Computed values

* O in the Σ5 (001) twist grain boundary of BCC Mo, 1 solute atom per 0.99 nm²: r²SCAN (remark: not checked against measurements) ΔE_seg,FS from interstitial bulk Mo, minimum-energy site on either fracture surface, negative if bound -3.90 eV